Calculated properties

LDA gives MnB4 in Immm (moments aligned in the same direction) a density of states within about 0.4 eV of the Fermi level of 0.219 states/eV per atom, a spin polarisation near the Fermi level of 3.25 % and a largest spin moment on one atom of 0.454 μB.